Calculated properties

We ran PBEsol on YAlO3 (space group R-3c) (+1.5% biaxial strain in the (0001) plane) and found that its strain energy is 6.543 meV atom⁻¹ and its avg. in-plane stress (+ = tension) is 7.131 GPa.

When cubic WS3 (space group Pm-3m) (-2.4% biaxial strain in the (111) plane) is calculated with rev-vdW-DF2 (remark: doubtful), the strain energy is 10.85 meV atom⁻¹.

When cubic perovskite CsCdF3 (+2% uniaxial strain along [110]) is calculated with PET-MAD-S 1.6+D3(BJ) (machine-learned potential), the strain energy is 1.400 meV atom⁻¹ and the longitudinal stress in uniaxial tension (+) or compression (−) is 1.293 GPa.

When an ultrathin sheet of MoSe2 (-2.4% uniaxial strain in its plane, at right angles to a shortest lattice vector) is calculated with GFN1-xTB (tight binding), the strain energy is 4.603 meV atom⁻¹ and the uniaxial membrane stress (negative in compression) is -1.931 N/m.